DFT results

* CaCo2B2N (I4/mmm), (100) surface, 6.9 Å film: HSE06 density of states within about 0.2 eV of the Fermi level 0.221 states/eV per atom, largest spin moment on one atom 1.734 μB
* Ag2Au8Sc, (100) surface slab, around 14 Å in thickness, indices relative to the ordered structure's axes, outermost Ag exchanged for Zn: PBEsol density of states within about 0.2 eV of the Fermi level 0.295 states/eV per atom
* tetragonal Fe2YGeP(100) slab (I4mm, no. 107), film thickness 5.8 Å: LDA density of states within about 0.2 eV of the Fermi level 1.078 states/eV per atom, spin polarisation near the Fermi level -33.48 %, largest spin moment on one atom 0.924 μB
* orthorhombic AlRu2Ce2(010) slab (Cmce, no. 64), film thickness 9.9 Å: HSE06 density of states within about 0.2 eV of the Fermi level 0.772 states/eV per atom